Computed values

compound	symmetry	case	method	remark	substitution energy [eV]
Rb3NaMo2O8	P-3m1	W substituting for Mo, 1 in 6	rVV10	doubtful: it includes the strain energy of another functional's geometry	-0.27